Simulation summary

MgMnF4 (space group C2/c) by HISS => net magnetic moment μ 0.83 μB per atom
NiCl2 (nickel chloride) (space group P63mc), free-standing 2D crystal, 1 layer by r2SCAN+rVV10 => net magnetic moment μ 0.67 μB per atom
CoI2O6 (space group P21), (1 0 0) facet, 10.8 Å film by r2SCAN => net magnetic moment μ 0.33 μB per atom
Fe4Pt2Pd3 (space group C2/m), (1 0 0) facet, 16.0 Å film by HSE06 => net magnetic moment μ 1.67 μB per atom
YIr2O6 (space group P-31m), (11-20) facet, 5.2 Å film by HSE06 (remark: not the ground state) => net magnetic moment μ 0.33 μB per atom
BaRu2O8 (space group C2/m), (1 1 0) facet, 14.1 Å film by r2SCAN => net magnetic moment μ 0.18 μB per atom
Rb2LiCrI6 (space group P-3m1), (10-10) facet, 6.8 Å film by TASK => net magnetic moment μ 0.30 μB per atom
Fe3Ga2Ge4 (space group Cmcm) by optPBE-vdW => net magnetic moment μ 0.19 μB per atom
EuCuOSe (space group P4/nmm), (1 0 0) facet, 5.9 Å film by BEEF-vdW => net magnetic moment μ 1.56 μB per atom
ordered Cs0.5Rb0.5MnBr3 (space group P-6m2) by r2SCAN+rVV10 (remark: not the ground state) => net magnetic moment μ 1.00 μB per atom
Cs3RbRhO4 (space group Cm) by M06-SX => net magnetic moment μ 0.33 μB per atom
Ti2Co3Ga (space group P-3m1) by PBEsol => net magnetic moment μ 0.32 μB per atom
U2SbN2 (space group P-3m1), (11-20) facet, 5.7 Å film by HSE06 => net magnetic moment μ 0.60 μB per atom
VNbO4 (space group Cmm2) by GAM => net magnetic moment μ 0.33 μB per atom
MnSn (space group P6/mmm), (10-10) facet, 7.7 Å film by HISS => net magnetic moment μ 2.11 μB per atom
K2VBr6, slab model of the (111) surface, about 12 Å thick (on the ordered crystal's own axes), with Ag for the outermost K by HSE12s => net magnetic moment μ 0.11 μB per atom